First-principles data

We ran HISS on a (101) film of CdO (about 10 Å thick, with Mg for the outermost Cd) and found that its CBM depth below vacuum is 3.78 eV.